Calculated properties

We ran r²SCAN+rVV10 on SnSe5 (C2/m) and found that its shear modulus is 18 GPa and its Young's modulus is 46 GPa.